Simulation summary

Calculations on a Sc_Mg-Hᵢ pair in magnesium oxide [No. 225] (charge +1, spin 1/2, about C3v symmetry, nucleus: Mg with 6 O at 2.06 to 2.14 Å, 3.62 Å from the atom with the most spin, mean of 6 alike) with HSE06 (remark: this charge is never the stable one) yield a magnesium-25 quadrupole coupling constant eQV_zz/h of -1.91 MHz, a η of 0.35 and a ∫(ρ↑ − ρ↓) dV over the atom's Voronoi cell of 0.002 electrons.